Simulation summary

orthorhombic Nb2O5 (space group Cmcm, #63) / DFT-PBE (remark: doubtful: it includes the strain energy of another functional's geometry) / heat of formation: -2.66 eV atom⁻¹; vs observed: Nb2O5 (phase not stated): formation enthalpy -2.821 eV/atom (298 K)